Q: What does r2SCAN+rVV10 give for the band of the symmetric C-H stretch of CH3 bonded to C (one mode per cell) at the reacting site after the step Si-H* + Si(nPr)(OMe)3 → Si-Si(nPr)(OMe)2* + MeOH on H/Si(100)-(2×1) at 1 ML coverage (one H on each dimerized Si) (1.2 nm² surface cell) (remark: not checked against measurements; this method's intensities are noisy on Si and Ge, and weak ones by twofold or more; the product may have lower forms)?
A: The absolute IR intensity A per cell (E-field perpendicular to the surface) is 13 km/mol.

Q: What does r2SCAN+rVV10 give for the band of the bend of OH bonded to Si (one mode per cell) at the reacting site after the step O-H* + GaMe3 → O-GaMe2* + CH4 on α-cristobalite SiO2(101) surface with 4.9 single silanol groups per nm² (1.6 nm² surface cell) (remark: not checked against measurements; the product may have lower forms)?
A: The absolute IR intensity A per cell (E-field perpendicular to the surface) is 3.5 km/mol.